Simulation summary

When the point defect V_Fe× in monoclinic MnFe5Si4 [C2/m] (Fe-rich limit) is calculated with DFT (r2SCAN), the formation energy is 0.77 eV.

When the point defect V_N× in orthorhombic Sc2ZrN3 [Immm] (N-rich limit) is calculated with DFT (r2SCAN), the formation energy is 4.39 eV.

When a neutral Se vacancy in KYPd6Se8 [Pm-3] (Se-rich) is calculated with DFT (r2SCAN), the formation energy is 2.31 eV.

We ran DFT (r2SCAN) on a neutral O vacancy in YBi(BO3)2 [R-3] (O-rich) and found that its formation energy is 5.66 eV.

When the point defect V_Te× in orthorhombic CsLu2CuTeSe3 [Cmc2_1] (Te-rich limit) is calculated with r2SCAN+rVV10, the formation energy is 3.00 eV.

We ran r2SCAN+U on the point defect V_O× in spinel Co2SiO4 (O-rich limit) and found that its formation energy is 5.82 eV.

We ran DFT (r2SCAN) on the point defect V_N× in monoclinic ZnIn6Al2SnN10 [P2_1] (N-rich limit) and found that its formation energy is 0.89 eV.

When the point defect V_N× in triclinic Ca7FeHf6N14 [P-1] (N-rich limit) is calculated with DFT (r2SCAN), the formation energy is 0.81 eV.

When the point defect V_Al× in triclinic Ba7CuAl17Se32 [P1] (Al-rich limit) is calculated with DFT (r2SCAN), the formation energy is 0.27 eV.

We ran DFT (r2SCAN) on a neutral O vacancy in orthorhombic Y2Mo3O12 [Pbcn] (O-rich) and found that its formation energy is 5.28 eV.

When a neutral Mn vacancy in Sc3Mn3Al7Si5 [P63/mmc] (Mn-rich) is calculated with DFT (r2SCAN), the formation energy is 2.37 eV.

We ran DFT (r2SCAN) on the point defect V_N× in rhombohedral Hf3N4 [R-3m] (N-rich limit) and found that its formation energy is 3.34 eV.

When the point defect V_N× in rhombohedral Sc3Zr5N8 [R-3m] (N-rich limit) is calculated with DFT (r2SCAN), the formation energy is 3.97 eV.

When the point defect V_N× in rhombohedral Zr15WO9N16 [R3] (N-rich limit) is calculated with DFT (r2SCAN), the formation energy is 1.49 eV.

We ran hybrid DFT (HSE06) on the point defect V_O× in trigonal ScIn2(BO3)3 [P-3c1] (O-rich limit) and found that its formation energy is 5.76 eV.

When the point defect V_Ga× in cubic HfPtGa [F-43m] (Ga-rich limit) is calculated with DFT (r2SCAN), the formation energy is 2.12 eV.